First-principles data

Task: estimate the r2SCAN with HSE06 band edges result for a silver interstitial in AgTaS3 (Cmcm).
Answer: ε(1+/0) − Ev 0.36 eV and Ec − ε(1+/0) 0.03 eV

Q: What does DD-RSH-CAM give for Ag vacancy in Ag2ZnSiS4 (Pc) (site 2a at 0 0.15 0) (remark: further charges may be stable)?
A: The ε(1+/1-) − Ev is 0.38 eV and the Ec − ε(1+/1-) is 3.16 eV.